Calculated properties

According to PET-OMat-S (machine-learned potential), cubic ReO3 in Pm-3m ((110)-plane biaxial strain: +0.5%) has a strain energy E_s of 0.880 meV atom⁻¹ and a mean in-plane stress (negative in compression) of 2.054 GPa.
At the SevenNet-l3i5 (machine-learned potential) level, Ag3Cu2Cl5 in C2/m ((010)-plane biaxial strain: -2%) shows a strain energy E_s of 1.546 meV atom⁻¹ and a mean in-plane stress (negative in compression) of -0.534 GPa.
According to PBE, TiCoSi in P-62m (-3.6% biaxial (11-20) strain at constant perpendicular cell length) (remark: doubtful) has a strain energy E_s of 51.72 meV atom⁻¹.
According to PET-OMAD-S (machine-learned potential), ordered Ge0.875Si0.125 in C2/m ((001)-plane biaxial strain: +0.5%) has a strain energy E_s of 0.527 meV atom⁻¹ and a mean in-plane stress (negative in compression) of 0.731 GPa.
At the PBE+D3(BJ) level, W4Se5Te3 in Cm (+0.8% biaxial strain in the (100) plane) shows a strain energy E_s of 1.713 meV atom⁻¹ and a mean in-plane stress (negative in compression) of 1.575 GPa.
At the PBEsol level, YSc5N6 in Pmmm ((001)-plane biaxial strain: -2%) shows a strain energy E_s of 14.41 meV atom⁻¹ and a mean in-plane stress (negative in compression) of -9.862 GPa.
At the PBEsol level, Si4CGe3 in Amm2 (uniaxial [010] strain of +1.6%) shows a strain energy E_s of 2.279 meV atom⁻¹ and a σ_uniaxial (tensile > 0) of 2.461 GPa.
At the r2SCAN+D3(BJ) level, Nb3VC2 in P3m1 (sheared by +3% between the [1-100] and [11-20] axes) shows a strain energy E_s of 5.145 meV atom⁻¹ and a τ of 4.117 GPa.
According to MACE-MPA-0 (machine-learned potential), KCl ((001)-plane biaxial strain: -1.2%) has a strain energy E_s of 1.113 meV atom⁻¹ and a mean in-plane stress (negative in compression) of -0.469 GPa.
According to SevenNet-0 (machine-learned potential), Na2NiAlF7 weberite (sheared by +3.6% between the [100] and [001] axes) has a strain energy E_s of 1.381 meV atom⁻¹ and a τ of 1.001 GPa.
According to PBE, YScIn2N4 in Cm (+2% biaxial (100) strain at constant perpendicular cell length) has a strain energy E_s of 12.17 meV atom⁻¹ and a mean in-plane stress (negative in compression) of 7.322 GPa.
According to PET-OMat-S (machine-learned potential), ordered In0.5Ga0.5As in P3m1 (-3% biaxial (10-10) strain at constant perpendicular cell length) has a strain energy E_s of 19.99 meV atom⁻¹ and a mean in-plane stress (negative in compression) of -4.352 GPa.
At the PBE+D3(BJ) level, WZrS3Se in P3m1 ((0001)-plane biaxial strain: -1.2%) shows a strain energy E_s of 4.131 meV atom⁻¹ and a mean in-plane stress (negative in compression) of -2.767 GPa.
According to SevenNet-l3i5 (machine-learned potential), RhCoPt2 in C2/m (uniaxial [001] strain of +2%) has a strain energy E_s of 3.317 meV atom⁻¹ and a σ_uniaxial (tensile > 0) of 3.664 GPa.
At the r2SCAN level, ordered Cd0.6Hg0.4S0.4Te0.6 in Cm ((001)-plane biaxial strain: +3%) (remark: doubtful: it includes the strain energy of another functional's geometry) shows a strain energy E_s of -4.349 meV atom⁻¹.
At the PBEsol level, Ba2SnTiO6 in Amm2 (uniaxial [010] strain of -1.5%) shows a strain energy E_s of 2.353 meV atom⁻¹ and a σ_uniaxial (tensile > 0) of -3.521 GPa.
According to PBEsol, ZrSiS in P4/nmm (+2.4% biaxial strain in the (001) plane, other dimensions held) has a strain energy E_s of 19.21 meV atom⁻¹ and a mean in-plane stress (negative in compression) of 7.639 GPa.
At the PBEsol level, CuAu-ordered InGaSb2 in P-4m2 (+1% biaxial strain in the (001) plane) shows a strain energy E_s of 1.227 meV atom⁻¹ and a mean in-plane stress (negative in compression) of 0.649 GPa.
According to rigid-ion Morse (force field), ordered ZrGe0.5Si0.5O4 in I-4 (-3% biaxial (001) strain at constant perpendicular cell length) has a strain energy E_s of 44.44 meV atom⁻¹ and a mean in-plane stress (negative in compression) of -24.91 GPa.
At the PET-OMAD-S (machine-learned potential) level, Na2La2Si3O10 in I4/mmm (-0.8% biaxial strain in the (001) plane) shows a strain energy E_s of 2.112 meV atom⁻¹ and a mean in-plane stress (negative in compression) of -2.943 GPa.
According to PET-MAD-S 1.6 (machine-learned potential), B2 RuAl ((111)-plane biaxial strain: +1%) has a strain energy E_s of 3.234 meV atom⁻¹ and a mean in-plane stress (negative in compression) of 3.879 GPa.
At the PET-OMat-S (machine-learned potential) level, In2GaAlN4 in Pm (+2% uniaxial strain along [010], other dimensions held) shows a strain energy E_s of 4.108 meV atom⁻¹ and a σ_uniaxial (tensile > 0) of 4.725 GPa.
According to MACE-MPA-0 (machine-learned potential), a sheet of FeBr2 (+1% biaxial strain in its plane) has a strain energy E_s of 1.089 meV atom⁻¹ and a mean normal membrane stress (tension positive) of 0.411 N/m.
At the MACE-MPA-0+D3(BJ) (machine-learned potential) level, SrTiO3 in P63/mmc (uniaxial [1-100] strain of +2%) shows a strain energy E_s of 1.499 meV atom⁻¹ and a σ_uniaxial (tensile > 0) of 3.264 GPa.
According to PBE, ordered YSc0.5In0.5N2 in Cm (uniaxial [100] strain of -0.75%) has a strain energy E_s of 0.717 meV atom⁻¹ and a σ_uniaxial (tensile > 0) of -2.133 GPa.
According to PBE, ordered Ba2Hf1.5Zr0.5O5S in P4mm (+2% biaxial (001) strain at constant perpendicular cell length) (remark: doubtful) has a strain energy E_s of 13.42 meV atom⁻¹.
According to LDA, ordered Sn0.5Ge0.5S0.5Se0.5 in Pmc21 (uniaxial [001] strain of +0.5%) has a strain energy E_s of 0.122 meV atom⁻¹ and a σ_uniaxial (tensile > 0) of 0.351 GPa.
At the r2SCAN level, Ba3Sn2 in P43212 (-1% uniaxial strain along [001]) shows a strain energy E_s of 0.708 meV atom⁻¹ and a σ_uniaxial (tensile > 0) of -0.487 GPa.
At the GFN1-xTB (tight binding) level, Ti4WC5 in R-3m ((0001)-plane biaxial strain: +1.6%) shows a strain energy E_s of 7.237 meV atom⁻¹ and a mean in-plane stress (negative in compression) of 7.411 GPa.
According to PBE, LiBiCl6 in R-3 (-1% uniaxial strain along [0001]) has a strain energy E_s of 0.159 meV atom⁻¹ and a σ_uniaxial (tensile > 0) of -0.186 GPa.
At the PBE level, B5N2P3 in Imm2 ((010)-plane biaxial strain: +1%) shows a strain energy E_s of 2.665 meV atom⁻¹ and a mean in-plane stress (negative in compression) of 5.008 GPa.
At the PBEsol level, ordered In0.75Ga0.25 in Cmmm ((100)-plane biaxial strain: -4.5%) (remark: doubtful) shows a strain energy E_s of 18.33 meV atom⁻¹.